{"formula": "AlIn3Br12", "sg": "C2", "xc": "PBEsol+D3", "remark": "doubtful: it includes the strain energy of another functional's geometry", "formation energy [eV/atom]": -1.22}
{"formula": "HfNbSn", "sg": "I4/mmm", "xc": "r2SCAN+rVV10", "remark": "doubtful: it includes the strain energy of another functional's geometry", "formation energy [eV/atom]": -0.37}
{"formula": "BaInP (barium indium phosphide)", "sg": "P4/nmm", "xc": "HSE06 hybrid DFT", "remark": "doubtful: it includes the strain energy of another functional's geometry", "formation energy [eV/atom]": -0.77}
{"formula": "Ti6V6CrCu2", "sg": "Fmmm", "xc": "GGA-PBEsol", "formation energy [eV/atom]": -0.02}
{"formula": "ordered Cs₀.₅Rb₀.₅KPtTe₂", "sg": "C2", "xc": "GGA-PBEsol", "formation energy [eV/atom]": -0.78}
{"formula": "Cr₂₃C₆ (chromium carbide)", "sg": "Fm3̄m", "experiment": "formation enthalpy -87.2 kcal/mol, or -0.13 eV/atom (298 K)", "xc": "GGA-PBEsol", "formation energy [eV/atom]": -0.14}
{"formula": "V₂Te₃ (vanadium telluride)", "sg": "R3̄", "xc": "PET-OMat-S (machine-learned potential)", "remark": "not the ground state", "formation energy [eV/atom]": -0.31}
{"formula": "ordered In₀.₅Ga₀.₅Se", "sg": "Pmma", "xc": "OFR2", "remark": "doubtful: it includes the strain energy of another functional's geometry", "formation energy [eV/atom]": -0.59}
{"formula": "β′-Mg₉Si₅", "xc": "r2SCAN+SOC", "remark": "doubtful: it includes the strain energy of another functional's geometry", "formation energy [eV/atom]": -0.13}
{"formula": "La3AlGa3", "sg": "Imm2", "xc": "r2SCAN meta-GGA", "formation energy [eV/atom]": -0.69}
{"formula": "ordered Li₃PTe₁.₅Se₂.₅", "sg": "P1", "xc": "BLYP", "formation energy [eV/atom]": -0.76}
{"formula": "Ca5RhPd4", "sg": "P4/mmm", "xc": "rev-vdW-DF2", "remark": "doubtful: it includes the strain energy of another functional's geometry", "formation energy [eV/atom]": -0.60}
{"formula": "La2AgP2O", "sg": "C2/m", "xc": "r2SCAN+D3(BJ)", "formation energy [eV/atom]": -1.90}
{"formula": "Na2SrO2", "sg": "P-3m1", "xc": "DFT-LDA", "remark": "doubtful: it includes the strain energy of another functional's geometry", "formation energy [eV/atom]": -2.15}
{"formula": "La₄Bi₃Te (lanthanum bismuth telluride)", "sg": "I4/mmm", "xc": "r2SCAN meta-GGA", "formation energy [eV/atom]": -1.47}
{"formula": "Lu₃CuO₆ (lutetium copper oxide)", "sg": "P1̄", "xc": "GGA-PBEsol", "formation energy [eV/atom]": -2.81}